DFT results

| crystal | case | theory | remark | thermochemical threshold energy at 0 K [eV] |
|---|---|---|---|---|
| gas-phase dissociative ionization e⁻ + Hf(NMe2)2(NEtMe) → Hf(NMe2)2⁺ + NEtMe + 2 e⁻ | - | PBE0-D3(BJ)//ωB97X-D3(BJ) | not checked against measurements | 9.34 |
| gas-phase dissociative electron attachment e⁻ + SiH2(NEtMe) → SiH2 + NEtMe⁻ | - | CCSD(T)//ωB97X-D3(BJ) | not checked against measurements | 2.32 |
| gas-phase dissociative ionization e⁻ + TaCl3(OiPr) → TaCl3 + OiPr⁺ (rearranged) + 2 e⁻ | - | B2GP-PLYP-D3(BJ)//ωB97X-D3(BJ) | not checked against measurements; a ground state's spin is unsure | 10.39 |
| the gas-phase dissociative ionization e⁻ + Cu(OMe) → Cu + OCH3⁺ (rearranged) + 2 e⁻ | - | B2GP-PLYP-D3(BJ)//ωB97X-D3(BJ) | not checked against measurements | 9.67 |
| dissociative ionization of gaseous WCl5(NCO) to WCl5⁺ + NCO + 2e⁻ by electron impact | - | PBE0-D3(BJ)//ωB97X-D3(BJ) | not checked against measurements | 11.25 |
| the gas-phase dissociative ionization e⁻ + Ru(C6H6)(C4H6) → Ru(C4H6)⁺ + C6H6 + 2 e⁻ | ligand: butadiene | B2GP-PLYP-D3(BJ)//ωB97X-D3(BJ) | not checked against measurements | 9.88 |
| gas-phase dissociative ionization e⁻ + HfCl4(NHMe2) → HfCl3(NHMe2)⁺ + Cl + 2 e⁻ | - | PBE0-D3(BJ)//ωB97X-D3(BJ) | not checked against measurements | 10.59 |
| the gas-phase dissociative ionization e⁻ + SbH3 → SbH2⁺ + H + 2 e⁻ | - | ωB97M-V//ωB97X-D3(BJ) | not checked against measurements | 11.41 |
| gas-phase dissociative ionization e⁻ + dmamp → (CH3)2NCH2C(O)CH3 + CH3⁺ + 2 e⁻ | parent molecule: 1-dimethylamino-2-methyl-2-propoxyl radical | ωB97M-V//ωB97X-D3(BJ) | not checked against measurements | 9.91 |
| the gas-phase dissociative ionization e⁻ + BMeCl2 → BMeCl + Cl⁺ + 2 e⁻ | - | PBE0-D3(BJ)//ωB97X-D3(BJ) | not checked against measurements | 18.11 |
| gas-phase dissociative electron attachment e⁻ + WEtCl5 → WEtCl4 + Cl⁻ | - | PBE0-D3(BJ)//ωB97X-D3(BJ) | not checked against measurements | -1.54 |
| gas-phase ion-pair formation e⁻ + Ru(EtCp)(CO) → Ru(EtCp)⁻ + CO⁺ + e⁻ | - | B2GP-PLYP-D3(BJ)//ωB97X-D3(BJ) | not checked against measurements; a ground state's spin is unsure | 16.07 |
| process e⁻ + Ga(CF3)2 → Ga(CF3)⁻ + CF3 (DEA, gas phase) | - | ωB97M-V//ωB97X-D3(BJ) | not checked against measurements | 0.56 |
| dissociative attachment process e + FeI2(CO)3 → I⁻ + FeI(CO)3 in the gas phase | - | PBE0-D3(BJ)//ωB97X-D3(BJ) | not checked against measurements; a ground state's spin is unsure | -1.37 |
| gas-phase dissociative electron attachment e⁻ + RuMe(CO)2 → Ru(CO)2⁻ + CH3 | - | CCSD(T)//ωB97X-D3(BJ) | not checked against measurements | 0.76 |
| gas-phase formation of a rearranged NiPr2⁺ ion via e⁻ + SnH3(NiPr2) → SnH3 + NiPr2⁺ + 2e⁻ | - | r²SCAN-D4//ωB97X-D3(BJ) | not checked against measurements | 7.45 |
| dissociative attachment process e + VOF2 → O⁻ + VF2 in the gas phase | - | ωB97M-V//ωB97X-D3(BJ) | not checked against measurements; unsure, as CCSD(T) disagrees | 4.09 |
| gas-phase dissociative ionization e⁻ + EtCOMe → CH3CH2C(O)CH2⁺ (rearranged) + H + 2 e⁻ | parent molecule: 2-butanone | CCSD(T)//ωB97X-D3(BJ) | - | 10.72 |
| the gas-phase dissociative electron attachment e⁻ + HfOCl → HfO⁻ + Cl | - | ωB97M-V//ωB97X-D3(BJ) | not checked against measurements | 3.65 |
| the gas-phase dissociative ionization e⁻ + AuCl3 → AuCl2 + Cl⁺ + 2 e⁻ | - | CCSD(T)//ωB97X-D3(BJ) | not checked against measurements | 14.21 |
| reaction HfCl3(NCO)(g) + e⁻ → HfCl3⁺(g) + NCO⁻(g) + e⁻ | - | PBE0-D3(BJ)//ωB97X-D3(BJ) | not checked against measurements | 9.74 |
| dissociative ionization of gaseous CoO(OH)2 to CoO(OH)⁺ + OH + 2e⁻ by electron impact | - | B2GP-PLYP-D3(BJ)//ωB97X-D3(BJ) | not checked against measurements; a ground state's spin is unsure | 12.29 |
| electron attachment to an isolated Hf(NCO)2 molecule with dissociation into neutral Hf(NCO) and the NCO⁻ anion | - | PBE0-D3(BJ)//ωB97X-D3(BJ) | not checked against measurements | 1.96 |
| the gas-phase dissociative ionization e⁻ + CrCl4 → CrCl3⁺ + Cl + 2 e⁻ | - | PBE0-D3(BJ)//ωB97X-D3(BJ) | not checked against measurements | 12.65 |